Simulation summary

1. RaAgSF in P4/nmm, +3% uniaxial strain along [001]: mBJ calculated direct gap E<sub>g</sub>,dir 2.446 eV
2. tetragonal Y<sub>5</sub>Ti<sub>3</sub>N<sub>8</sub> in I4/mmm, ordered C2/m structure with 58% unlike-atom pairs: TM (remark: doubtful: it includes the strain energy of another functional's geometry) enthalpy of formation -1.7 eV atom⁻¹
3. trigonal GaB<sub>2</sub>P<sub>2</sub>Sb in P3m1: vdW-DF3-opt1 (remark: doubtful: the gap is so narrow that the bands may be inverted) conduction-band effective mass 0.34 m0
4. Nb2Pt in I4/mcm: N12-SX calculated band-gap energy 0.0 eV [measured: Nb2Pt (P42/mnm): band gap = 0 eV (a metal, no gap)]
5. trigonal Nb<sub>4</sub>CoPtAl<sub>6</sub> in P-3m1: r²SCAN calculated band-gap energy 0.0 eV
6. ThSi2-type YSi2 in I41/amd, +1% biaxial strain in the (110) plane, other dimensions held: r²SCAN average distance from each atom to its closest neighbor 2.595 Å, shortest center-to-vertex distance in the Si coordination polyhedron 2.362 Å, first-shell Si bond distance (max.) 2.416 Å
7. orthorhombic MgZn<sub>3</sub>S<sub>2</sub>Se<sub>2</sub> in Cmm2: r²SCAN calculated direct gap E<sub>g</sub>,dir 2.401 eV
8. orthorhombic Si<sub>4</sub>CSn<sub>3</sub> in Pmm2: HSE (remark: doubtful: it includes the strain energy of another functional's geometry) enthalpy of formation 0.4 eV atom⁻¹
9. trigonal In<sub>5</sub>Ga<sub>3</sub>Se<sub>8</sub> in P3m1: rev-vdW-DF2 mean atomic volume 28 A^3/atom
10. tetragonal IrNi<sub>12</sub>Ga<sub>3</sub> in P4/mmm: GGA-PBEsol enthalpy of formation -0.2 eV atom⁻¹
11. SrSb4O6Br2 in I4/mmm, -0.75% biaxial strain in the (001) plane: r²SCAN+D3(BJ)-ATM mean atomic volume 18 A^3/atom
12. orthorhombic CuCo<sub>2</sub>Sn<sub>2</sub> in Pmma, biaxially strained by +0.8% in the (100) plane: r²SCAN density of states within about 0.2 eV of the Fermi energy 0.523 states/eV per atom, spin polarisation in the vicinity of the Fermi level -16.33 %, max. atomic spin moment m<sub>s</sub> 0.925 Bohr magnetons
13. tetragonal Mo<sub>10</sub>B<sub>4</sub>AsP in I422, +2% strain along [100], no Poisson relaxation: r²SCAN density of states within about 0.4 eV of the Fermi energy 0.657 states/eV per atom, E<sub>strain</sub> 7.173 meV/atom, applied uniaxial stress (σ > 0 for tension) 8.689 GPa
14. rhombohedral CdHg<sub>2</sub>S<sub>2</sub>Se in R3m, biaxially strained by -1.5% in the (0001) plane: r²SCAN E<sub>strain</sub> 3.588 meV/atom, mean in-plane stress σ<sub>∥</sub> (positive = tensile) -1.352 GPa
15. tetragonal Co<sub>2</sub>Al<sub>3</sub> in I4/mmm: GGA-PBEsol mean atomic volume 12 A^3/atom
16. Sr2VS4 in I4/mmm: MGGAC calculated band-gap energy 0.0 eV
17. tetragonal Cu<sub>2</sub>CrSiSe<sub>4</sub> in I-42m: DFT-LDA net spin moment 0.5 μ_B/atom
18. tetragonal Ta<sub>4</sub>Mo in I4/m: v2-sregTM density of states within about 0.2 eV of the Fermi energy 1.028 states/eV per atom
19. monoclinic MoWCoAl<sub>6</sub> in P2: PBEsol+DMFT largest paramagnetic-state d-shell local moment at long times 0.182 Bohr magnetons, max. d-shell μ<sub>inst</sub> 1.747 Bohr magnetons, quasiparticle mass enhancement 1.158
20. ZrAg5 in P4/mmm: r²SCAN (remark: doubtful: two programs disagree under PBEsol) refractive index n (λ = 193 nm) 0.953
21. Ag2Ge2Sm in I4/mmm: PBEsol+SOC density of states within about 0.2 eV of the Fermi energy 2.019 states/eV per atom, max. atomic spin moment m<sub>s</sub> 5.374 Bohr magnetons, maximum absolute m<sub>orb</sub> over all atomic sites 1.984 Bohr magnetons
22. C7H7ClO4 in P-1, at 1 GPa: OFR2 (remark: doubtful) conduction-band effective mass 6.43 m0
23. Ce2Rh3Al in R-3m: MACE-MPA-0 (machine-learned potential) enthalpy of formation -0.9 eV atom⁻¹
24. tetragonal Pd<sub>5</sub>Co<sub>2</sub>Sn in I4/mmm: r²SCAN mean atomic volume 15 A^3/atom
25. cubic Rb<sub>2</sub>PdH<sub>6</sub> in Fm-3m, biaxially strained by -1% in the (001) plane: GGA-PBEsol (remark: doubtful) conduction-band effective mass 0.70 m0
26. tetragonal Sr<sub>3</sub>Fe<sub>2</sub>O<sub>4</sub>Cl<sub>2</sub> in I4/mmm: r²SCAN bulk modulus 74 GPa
27. triclinic K<sub>2</sub>AlGaSe<sub>4</sub> in P1: AM05 (remark: doubtful: it includes the strain energy of another functional's geometry) configurational energy relative to the ordered C2 structure containing 100% unlike pairs -0.393 meV/atom
28. orthorhombic Cr<sub>4</sub>Fe<sub>2</sub>AlGa in Pmmn, biaxially strained by -3% in the (010) plane: r²SCAN (remark: doubtful) E<sub>strain</sub> 34.46 meV/atom
29. orthorhombic Cd<sub>2</sub>ZnSSe<sub>2</sub> in Cmc2<sub>1</sub>: r²SCANh calculated band-gap energy 2.0 eV
30. Ta6W5Nb in Immm, -1.5% biaxial strain in the (001) plane: r²SCAN a 4.513 Å, b lattice parameter 6.376 Å, c lattice constant 13.98 Å, crystal density 17.32 g/cm^3, average distance from each atom to its closest neighbor 2.759 Å, shortest center-to-vertex distance in the Nb coordination polyhedron 2.774 Å
31. monoclinic Hf<sub>4</sub>Mn<sub>2</sub>Fe<sub>3</sub>Co<sub>3</sub> in C2/m: MACE-MPA-0 (machine-learned potential) Θ<sub>D</sub> (elastic) 330.8 K
32. cubic ScIr<sub>2</sub>Cd in Fm-3m: DFT-LDA mean atomic volume 16 A^3/atom